Formula  Symmetry  System  Functional  Remark  Result
ZrC (zirconium carbide)  Fm3̄m, #225  solute Au atoms, chemical-potential range limited by precipitation of the pure elements or by vacancies forming spontaneously, without other compounds as competing phases  r2SCAN meta-GGA  this method missed its lab check; this route is in doubt  equilibrium activation energy of diffusion by Zr vacancies, from its most stable site (Zr-rich) 13.11 eV; equilibrium activation energy of diffusion by Zr vacancies, from its most stable site (C-rich) 9.68 eV
ZrB₂ (zirconium diboride)  P6/mmm, #191  solute Ti atoms, chemical-potential range limited by precipitation of the pure elements or by vacancies forming spontaneously, without other compounds as competing phases  optB86b-vdW on r2SCAN geometries  the same calculation in r2SCAN missed its lab check; may not be converged with the cell's size; this route is in doubt  equilibrium activation energy of diffusion by Zr vacancies, from its most stable site (Zr-rich) 11.12 eV; equilibrium activation energy of diffusion by Zr vacancies, from its most stable site (B-rich) 7.96 eV
ZrSi₂ (zirconium disilicide)  Cmcm, #63  solute Cr atoms, chemical-potential range limited by precipitation of the pure elements or by vacancies forming spontaneously, without other compounds as competing phases  PBEsol on r2SCAN geometries  the same calculation in r2SCAN missed its lab check; may not be converged with the cell's size; this route is in doubt  equilibrium activation energy of diffusion by Zr vacancies, from its most stable site (Zr-rich) 10.22 eV; equilibrium activation energy of diffusion by Zr vacancies, from its most stable site (Si-rich) 5.66 eV